Computed values

crystal; symmetry; case; theory; remark; result
GeSe2 in non-crystalline form; -; reaction Ge-Se + HBr → Ge-Br + H-Se of one molecule with one Ge-Se bond, representative scissile bond of 2.65 Å, attacked Ge center 3-fold coordinated by Se, departing Se 3-fold by Ge, angled 97° and 105° from that bond; r²SCAN on r²SCAN+rVV10 geometries; "the same calculation in r2SCAN+rVV10 missed its lab check on reaction energies; a learned potential made the glass; the attacked bond doesn't fully break"; ΔE_rxn (vs. free molecule + empty glass, negative = favourable) 0.99 eV
IGZO (InGaZnO4); P2/m, monoclinic; N-for-O substitution neighboring a Mg-for-Zn substitution (NO–MgZn), cation-ordered model, O sublattice site surrounded by 2 Ga + 2 Zn at 2.03 Å on average, spin moment 1 μB at charge +2 and 0 μB at charge +1, higher-energy local minimum at charge +2; HISS; "one charge is never the lowest (negative U); the pair isn't bound at some charges; such values missed their lab check"; "structural relaxation energy of the q = +2 state from the atomic positions of the q = +1 state 1.57 eV; Huang–Rhys factor for lattice relaxation after the charge-state change +1 → +2, evaluated in charge state +2 41; effective mode energy in charge state +2, one-dimensional +2/+1 configuration coordinate 35 meV; structural relaxation energy of the q = +1 state from the atomic positions of the q = +2 state 1.68 eV; Huang–Rhys factor for lattice relaxation after the charge-state change +2 → +1, evaluated in charge state +1 40; effective mode energy in charge state +1, one-dimensional +2/+1 configuration coordinate 39 meV"
single N adatom on the Ir(100) surface; -; -; PBEsol; not checked against measurements; adatom binding energy relative to the free atom (negative = bound) -5.858 eV
SiOCN (amorphous, 11 at% H, model formula Si40O40N18C10H14); -; reaction Si-O + H2S → Si-SH + H-O of one molecule with one Si-O bond, one typical site, d(Si–O) = 1.61 Å, ∠Si–O–Si = 152°, attacked Si coordination 2 O + 1 N + 1 C, leaving O coordination 2 Si; r²SCAN+rVV10; "barely checked against measurements; the glass is a bond-switching model; probably about 0.2 eV too low, to judge by coupled cluster on molecules; the attacked bond doesn't fully break"; "E(TS) − E(free molecule) − E(empty glass) 2.38 eV; E_act with respect to the molecule's most favorable state next to the bond 1.94 eV"
one P atom on free-standing monolayer 1H-WSe2 with two Se vacancies, one in each face and as close as they can be; -; -; RPBE-D3(0) on r²SCAN+rVV10 geometries; "r2SCAN+rVV10 missed the one such barrier measured; bonds of the sheet break open; only between two bound sites, not for getting free; leaving the opening costs more; partly strain, at r2SCAN+rVV10's lattice constant"; through-sheet diffusion barrier measured from the landing position 1.33 eV
a 5-layer stack of WSe2 in AbA BcB CaC BcB CbC stacking; -; sites lettered from the bottom, anions in capitals; optB86b-vdW; "not checked against measurements; sensitive to the choice of valence shells"; interlayer binding energy E_b per interface 24.98 meV/Å^2
β-Si3N4(0001) with NH2 and NH coverages of 6.0 and 6.0 nm⁻²; -; "etch step (*N)SiF3 + COF2(g) → *N(COF) + SiF4(g) (COF2 breaking the last Si-N back bond; once the site has reacted with 2 HF; the site also has a dative bond), lateral cell size: 1.50 nm²"; HSE06-D3(BJ)//r²SCAN+rVV10; "r2SCAN+rVV10 missed its lab check on barriers; a higher saddle may lie on the way; a lower path may exist; other bonds change too; the reference surface relaxed to a lower form; the saddle covers only a later part of the step"; "ΔE‡ relative to the adsorbed reactants 2.66 eV; transition-state energy minus the sum of the isolated reactant energies 2.30 eV; largest forward energy span between any two states of the reaction profile, including desorption 2.66 eV"
zincblende gallium(III) arsenide; F-43m, cubic; Sn-for-Ga substitution neighboring a B-for-Ga substitution (SnGa–BGa), charge +1, atom: As with 1 B at 2.17 Å, 2 Ga at 2.51 Å and 1 Sn at 2.63 Å, 2.2 Å from the defect; PBEsol ΔSCF on r²SCAN geometries; "such values missed their lab check; one k-point can split like atoms by about 0.3 eV"; As 3d BE shift vs. pristine crystal 0.63 eV
N/θ-CuAl2(101) (Al/Cu-terminated), atomic adlayer; -; periodic surface cell of 1.41 square nanometres; rev-vdW-DF2; "not checked against measurements; the surface itself rearranges; at best metastable in rev-vdW-DF2; lies above a mixture of thinner and denser layers in rev-vdW-DF2"; ΔE_f per adsorbate at 2.1 nm^-2 vs. N2(g), mean -1.13 eV
threefold-coordinated Ga atom with one dangling bond and three N neighbours, near the interface between SiO2 and the polar faces of Al0.25Ga0.75N; -; 0.6 Å into the Al0.25Ga0.75N from interface 1, the metal face, (0001), of Al0.25Ga0.75N against SiO2, total charge 0, reaction: among the atoms of Ga-H + H2O, a step that breaks Ga-H, Ga-O and O-H and forms Al-O, Ga-O and H-H; HISS; "one path at one site in one model; a more direct path may be much lower; may include a change elsewhere in the stack; not checked against measurements"; "E_a (forward) 1.44 eV; reverse reaction barrier 0.30 eV"
amorphous indium-zinc oxide (1:3 In:Zn); -; "O atom (neighbours Zn at 1.94 Å (which has 3 O), Zn at 2.01 Å (4 O), Zn at 2.02 Å (4 O), Zn at 2.15 Å (4 O); 1.52 Å from the defect) at an O vacancy (charge +2; the missing O was bonded to 4 Zn; nearest metals Zn at 1.8 Å, Zn at 1.9 Å, Zn at 2.0 Å, Zn at 2.1 Å and Zn at 3.0 Å), smeared by 1 eV, energy axis anchored to the peak position measured for ZnO"; r²SCAN with half a core hole; "such values missed their lab check; a learned potential made the glass"; "onset energy of the oxygen K-edge NEXAFS spectrum at the 0.25 Mb level 531.56 eV; center of gravity of the O K-edge absorption from 528 to 548 eV 538.56 eV; 1st peak energy in O K-XANES (of 3 peaks) 533.6 eV; photon energy of O K-edge absorption peak 2 of 3 535.9 eV; hν at O K-edge XAS peak 3 of 3 542.8 eV"
molybdenum (Mo); Im-3m, cubic; ordered alloy with Cr substituting for 1 of 16 Mo atoms, neutral Mo15Cr supercell, space group Pm-3m, uniaxial tension along [100], transverse stresses relaxed; PBEsol; -; "Cauchy stress at 1% tensile strain 4.08 GPa; Cauchy stress at 2.5% tensile strain 9.67 GPa; Cauchy stress at 5% tensile strain 17.5 GPa; Cauchy stress at 7.5% tensile strain 23.7 GPa; Cauchy stress at 10% tensile strain 28.0 GPa; Cauchy stress at 11.8% tensile strain 28.9 GPa"
In adatom on freestanding monolayer 1T-PtSe2; -; -; dielectric-dependent range-separated hybrid r²SCAN; "a charge is only barely stable; such values missed their lab check"; "charge-state transition level (0/−1) referenced to the VBM 2.37 eV; charge-state transition level (0/−1) under the CBM 0.10 eV; defect level ε(0/-1) with respect to the vacuum level -4.07 eV"
amorphous In-Ga oxide (In:Ga = 1:1); -; Ga atom (bonded to 4 O at 1.83 to 1.92 Å) (the higher in coupling of 2 such), defect-free, quenched sample 7; r2SCAN; "such values missed their lab check; a learned potential made the glass; the sign means little, as η is near 1"; "⁷¹Ga NMR quadrupolar coupling parameter C_Q 16.8 MHz; quadrupolar asymmetry parameter η_Q 0.95"
Mg-doped GaAlAs2 (P-4m2, 3.12% of Ga sites substituted, 3.4×10²⁰ cm⁻³); -; neutral dopants arranged periodically in an ordered alloy, fixed undoped r2SCAN cell, without spin-orbit interaction; TASK on r²SCAN geometries; not checked against measurements; "conduction band energy at the Γ point with respect to the CBM in the pristine host 0.161 eV; Δ(E_Γ − E_c) of the Γ conduction valley on doping -0.003 eV; energy of the electron valley a fraction 0.94 from Γ toward M, referenced to the CBM, undoped host 0.354 eV; shift on doping of the conduction valley located 0.94 of the way from Γ to M relative to the conduction band minimum -0.017 eV"
diamond-cubic germanium; Fd-3m, cubic; N–vacancy pair (VGe–NGe), at the measured lattice, charge 0, spin 1/2, about Cs symmetry, nucleus: Ge with 4 Ge at 2.44 to 2.47 Å, 4.17 Å from the atom with the most spin, mean of 2 alike; PBEsol on HSE06 geometries; "probably depends on the cell's size; sensitive to the k-mesh; rough, as it's sensitive to the k-mesh; the isotropic part lacks core polarization"; "⁷³Ge isotropic HF parameter a -7.28 MHz; uniaxial part (A∥ − A_iso)/2 of the Ge-73 hyperfine tensor -1.89 MHz"
the gas-phase protolysis Pt(CH2CHCH2)2 + HI → Pt(CH2CHCH2)I + CH3CHCH2; -; -; transition-state theory with Eckart tunneling on PBE0-D3(BJ)//ωB97X-D3(BJ); the same calculation in ωB97M-V missed its lab check on rates; "log10 of the bimolecular rate constant in cm³/(molecule·s) at 100 °C (high-pressure limit) -16.0; log10 of the bimolecular rate constant in cm³/(molecule·s) at 200 °C (high-pressure limit) -15.4; log10 of the bimolecular rate constant in cm³/(molecule·s) at 300 °C (high-pressure limit) -15.0; log10 of the bimolecular rate constant in cm³/(molecule·s) at 400 °C (high-pressure limit) -14.7"
zircon-type hafnium orthosilicate; -; Co in an interstitial position (Co_i); r2SCAN; this charge state isn't settled; QTAIM charge of the Co atom with the defect in the +2 charge state 1.29 e
AlTa2C; P63/mmc, hexagonal; V_Al–F complex, F with 2 Al and 2 Ta neighbors, including Al vacancy formation, chemical potentials from gaseous F2 for F and the pure element for Al; PBEsol on rescaled r²SCAN geometries; not checked against measurements; "heat of solution without zero-point correction -0.28 eV; solution energy including r2SCAN zero-point energy -0.26 eV"
hydroxylated α-cristobalite SiO2(101) (single silanols, 4.9 OH/nm²); -; band of the O-H stretch of hydrogen-bonded OH bonded to Si (one mode per cell) at the reacting site after the step Ta-O-H* + HfCl4 → Ta-O-HfCl3* + HCl (earlier: TaCl5 binds at O-H and loses Cl as HCl, then H2O replaces the grafted group's Cl with OH, releasing HCl (four times)), slab model with a cell area of 1.6 nm²; r²SCAN+rVV10; "not checked against measurements; the product may have lower forms"; IR intensity per cell with the field normal to the surface 200 km/mol
molybdenum monocarbide (MoC); P-6m2, hexagonal; In diffusing interstitially; optB86b-vdW on r²SCAN geometries; not checked against measurements; "barrier to migration parallel to the (001) plane 2.20 eV; upper bound on the migration barrier for three-dimensional diffusion 3.96 eV; solution energy at the highest saddle point, relative to bulk In 14.08 eV; energy cost of the true interstitial over the most stable form, where it replaces a host atom on its site 1.96 eV; direct interstitial hopping barrier (no intermediate substitutional configuration) 3.35 eV"
breaking of the Al-P bond in a cluster model of AlP, AlCl2(H2O)-PH2, on reaction with H3PO4 in the aqueous phase; -; explicit solvation by 3 further H2O, 1 mol dm⁻³ etchant, mechanism in which the metal first coordinates the new ligand; PBE0-D3(BJ)/SMD//B3LYP-D4; "this method missed its lab check; the vibrations don't confirm a saddle; the metal has fewer neighbors than in many solids, so may react far more easily than its film; the metal may hold too few waters; ωB97M-V's barriers on metals are below measured ones"; "Δ‡G at 25 °C (greatest increase from the reactants or any preceding local minimum) 38.5 kJ/mol; log10(k_Eyring/s⁻¹) per bond at 25 °C with 1 mol/L etchant 6.0"
reactant complex (RC) for the abstraction RuH2(PF3)4(g) + H(g) → RuH(PF3)4(g) + H2(g); -; doublet state; r²SCAN-D4//ωB97X-D3(BJ); not checked against measurements; relative enthalpy at 298 K (vs. separated reactants) -0.8 kJ/mol
amorphous HfO2/amorphous InGaZn4O7 heterostructure; -; "Zn atom (bonded to 4 O at 1.95 to 2.06 Å; 2.6 Å from the defect's centre; 1.8 Å into the amorphous InGaZn4O7 from the interface) at an O vacancy (charge +2; 0.6 Å into the amorphous InGaZn4O7 from the interface) in a stack"; r²SCAN ΔSCF on HSE06 geometries; "atoms' shifts narrowly missed their lab check; one small model of the interface; includes a wider rearrangement of the stack"; Zn 2p binding energy shift relative to the average inside the defect-free amorphous InGaZn4O7 -0.09 eV